{"formula": "Ag₃Ge₄InLa₁₂S₂₈(0001)", "sg": "P3, trigonal", "xc": "DFT-r2SCAN", "remark": "may be polar", "γ_surf [J m⁻²]": 0.58}
{"formula": "Nb3SnH", "sg": "Ama2", "case": "(111) surface", "xc": "DFT-r2SCAN", "γ_surf [J m⁻²]": 2.08}
{"formula": "IrO₄Ru(0 1 0)", "sg": "Cmmm, orthorhombic", "xc": "DFT-r2SCAN", "γ_surf [J m⁻²]": 1.57}
{"formula": "CaCu4Sn2", "sg": "I4/mcm", "case": "(101) surface", "xc": "DFT-r2SCAN", "γ_surf [J m⁻²]": 1.03}
{"formula": "Fe₄Ir₁₃Nd₂(02-21)", "sg": "R3m, rhombohedral", "xc": "DFT-r2SCAN", "γ_surf [J m⁻²]": 2.17}
{"formula": "Hf₂OZr(0 0 1)", "sg": "Cc, monoclinic", "xc": "r2SCAN+rVV10", "γ_surf [J m⁻²]": 2.25}
{"formula": "BiLa₈Sn₅(1 3 0)", "sg": "I-4, tetragonal", "xc": "r2SCAN+rVV10", "γ_surf [J m⁻²]": 1.05}
{"formula": "ordered Cu₃Sn₀.₅Ge₀.₅(0 0 1)", "sg": "Pmm2, orthorhombic", "xc": "DFT-r2SCAN", "γ_surf [J m⁻²]": 0.98}
{"formula": "BaCuZn₂(0 2 1)", "sg": "Cmcm, orthorhombic", "xc": "DFT-r2SCAN", "γ_surf [J m⁻²]": 0.79}
{"formula": "CaAg5In", "sg": "Pnma", "case": "(011) surface", "xc": "DFT-r2SCAN", "γ_surf [J m⁻²]": 0.82}
{"formula": "BeHg₃Te₄(3 1 0)", "sg": "P-43m, cubic", "xc": "DFT-r2SCAN", "remark": "perhaps lowered by a distortion", "γ_surf [J m⁻²]": 0.21}
{"formula": "NaYIrO4", "sg": "Amm2", "case": "(001) surface", "xc": "DFT-r2SCAN", "γ_surf [J m⁻²]": 0.97}